Q: What does PBEsol+SOC give for Ti3MnFe2 (space group P4/mmm) (remark: doubtful)?
A: The total magnetic moment per atom is 0.06 μB/atom.

Task: estimate the HSE06 result for Al4CO4 (space group Cmc21) (+6.75% shear strain between [010] and [100]).
Answer: calculated bandgap energy 5.07 eV

Q: What does HSE06 give for Co2PtMn (space group Pmmm)?
A: The total magnetic moment per atom is 0.00 μB/atom.

Q: What does evGW0@r2SCAN give for ordered Mg₀.₂₅Cd₀.₇₅S (space group R3m)?
A: The calculated Eg^dir is 2.671 eV.

Task: estimate the r2SCAN result for Pb₄GaNbO₈ (space group Cmmm) (2 GPa).
Answer: volume per atom 14.1 Å³/atom

Task: estimate the r2SCAN result for LaOs₄As₁₂ (space group Im3̄) (uniaxial [111] strain of -0.8%).
Answer: average DOS within approximately ±0.4 eV of the Fermi level 0.575 states/eV per atom, total energy per atom referenced to zero strain 0.763 meV per atom and axial stress under uniaxial loading (tensile positive) -1.674 GPa

Task: estimate the vdW-DF2 result for GeC (space group P6₃/mmc) (uniaxial [0001] strain of -3.6%) (remark: without LO-TO splitting).
Answer: highest phonon wavenumber at q = 0 (without LO–TO splitting) 779 cm-1

Q: What does r2SCAN give for B₂SbAs (space group Cm) (under uniaxial strain of +3% in the [100] direction, other dimensions fixed) (remark: doubtful: two programs disagree under PBEsol)?
A: The total energy per atom referenced to zero strain is 11.54 meV per atom.

Task: estimate the SG4 result for MgZrBi (space group P4/nmm).
Answer: C33 143.3 GPa, C44 22.06 GPa, Poisson's ratio (Hill) 0.292, polycrystalline longitudinal sound velocity 3.840 km/s, transverse sound velocity vt of the polycrystalline aggregate 2.080 km/s and θD^el 240.1 K

Q: What does r2SCAN give for Ti₂IrCo (space group R3̄m)?
A: The total magnetic moment per atom is 0.00 μB/atom.

Task: estimate the SevenNet-l3i5 (machine-learned potential) result for Hf₂Co₃NiSi₄ (space group C222).
Answer: bulk modulus B0 195 GPa

Q: What does PET-OMAD-S (machine-learned potential) give for CuAsN₂ (space group I4̄2d)?
A: The volume per atom is 11.2 Å³/atom.

Q: What does r2SCAN give for BaCuTe₂ (space group P4/nmm)?
A: The volume per atom is 31.1 Å³/atom.

Q: What does LDA give for CuSbTe₂ (space group Cmmm)?
A: The average DOS within approximately ±0.2 eV of the Fermi level is 0.492 states/eV per atom.

Task: estimate the SCAN result for PbGe₃Se₂Te₂ (space group Fmm2) (using the Sn₃PbSe₂Te₂ cell parameters).
Answer: calculated bandgap energy 0.72 eV

Q: What does r2SCAN give for Au₂ZnGa₃ (space group P4₂/mcm) (remark: doubtful)?
A: The energy relative to the ordered Pn3̄m structure is 8.033 meV per atom.